First-principles data

NiPtAl2O8 (Pmmm) by DFT (PBEsol) (remark: doubtful: the cell and its end members may not have kept one structure) -> energy of mixing from PtAlO4 and NiAlO4 in the Pmmm structure -13.75 meV/atom
La3IrO7 (Cmcm) by MACE-MPA-0 (machine-learned potential) -> energy of formation -2.81 eV/atom
Ir2Lu5 (C2/c), (001) slab, 10.4 Å film by PET-MAD-S 1.6 (machine-learned potential) -> surface energy 1.52 J/m2
Ga2In2STe5 (Cm), (010) slab, 8.3 Å film by r2SCAN meta-GGA -> calculated band gap 1.64 eV
Bi2Sb4SeTe8 (C2/m), sheet, 2 layers by HSE06+D3(BJ) -> ionization energy 5.09 eV
Au2Pd5Fe (I4/mmm), substitutional Os impurity at the Fe site, 1 in 4 by MACE-MPA-0 (machine-learned potential) -> substitution energy 1.86 eV
Zn2Hg3Cd2Te7 (P1), substitutional Ga impurity at the Hg site (site 3 of 3), 1 in 6 by r2SCAN+D4 -> calculated widest gap near the Fermi level 0.402 eV, calculated gap between filled and empty levels 0.000 eV
Al5Pd6 (Immm), (001) slab, 6.4 Å film by HSE06 hybrid DFT (remark: doubtful: it includes the strain energy of another functional's geometry) -> surface energy 1.33 J/m2
CuAgScY (P4mm) by vdW-DF-cx -> density of states within about 0.2 eV of the Fermi level 0.717 states/eV per atom, mean Fermi velocity 3.795 10⁵ m/s
SnGe (P63mc), (10-10) slab, 3.7 Å film, hydrogen-capped by DFT (PBEsol) -> electron affinity 3.52 eV
SrSiAs2O8, (100)-cut slab, about 12 Å thick (on the ordered crystal's own axes) by DFT (PBEsol) -> lattice constant a 5.220 Å, lattice constant b 7.300 Å, mean distance to the nearest neighbour 1.770 Å, height between the outermost atoms 11.16 Å
Zr7As4 (P-1), neutral Zr vacancy (site 3 of 8), 44-atom cell by HSE06 hybrid DFT -> density of states within about 0.4 eV of the Fermi level 0.495 states/eV per atom
Pt3Zr2Se10 (C2/m) by rVV10 -> energy of formation -0.71 eV/atom
Zn2CaSi2 (I4/mmm) by PET-MAD-S 1.6 (machine-learned potential) -> energy of formation -0.34 eV/atom
In2ZnMg5 (C2/m), substitutional Sn impurity at the In site, 1 in 8 by HSE06 hybrid DFT -> density of states within about 0.4 eV of the Fermi level 0.331 states/eV per atom
CrLiRb2Br6 (P-3m1), (10-10) slab, 18.9 Å film by r2SCAN+rVV10 -> ionization energy 5.95 eV
Ba4ZnIn2 (I4/mmm), Ga substituting for In, 1 in 8 by optB88-vdW (remark: doubtful: it includes the strain energy of another functional's geometry) -> substitution energy 0.12 eV
Ge5Se3S3 (Cm) by DFT (PBEsol) -> volume 20.5 Å³/atom
rock-salt tantalum carbide by optB86b-vdW -> density of states within about 0.4 eV of the Fermi level 0.318 states/eV per atom
Al8Rh7Co (Cmmm), middle pair by HISS (remark: doubtful: it includes the strain energy of another functional's geometry) -> interaction energy of the pair (negative for attraction) -0.021 eV
In2ZnLa3 (P-3m1), (10-10) slab, 4.7 Å film by DFT (PBEsol) -> density of states within about 0.2 eV of the Fermi level 1.089 states/eV per atom
Fe2NpGe2 (I4/mmm), (100) slab, 4.0 Å film by rev-vdW-DF2 (remark: doubtful: it includes the strain energy of another functional's geometry) -> surface energy 1.17 J/m2
CaScNi2Al4 (Amm2), (010) surface, 10.0 Å film by HISS (remark: doubtful: it includes the strain energy of another functional's geometry) -> surface energy 1.64 J/m2
Ta4Nb5Rh (P4/mmm) by DFT (PBEsol) -> elastic constant C33 281.2 GPa, elastic constant C44 48.03 GPa, Poisson's ratio (Hill average) 0.386, longitudinal speed of sound in a polycrystal 4.647 km/s, transverse speed of sound in a polycrystal 2.000 km/s, elastic Debye temperature 260.8 K